First-principles data

compound & system & functional & result \\
\hline
[Al(NO₃)(H₂O)₅]²⁺(aq) & octahedral, singlet, ligand bound by 1 O; ligand, in any protonation state: nitrate & ωB97M-V/SMD//B3LYP-D4 with no outer waters & Wiberg bond order from Al to the ligand's O 0.41; lowest Wiberg bond order from Al to water 0.37; highest Wiberg bond order from Al to water 0.38 \\
[Al(HO₂)₂(H₂O)₄]⁺(aq) & octahedral, singlet, ligand bound by 2 O, protonated at O ×2; ligand, in any protonation state: peroxide & ωB97M-V/SMD//B3LYP-D4 with no outer waters & Wiberg bond order from Al to the ligand's O 0.50; Wiberg bond order from Al to water 0.34 \\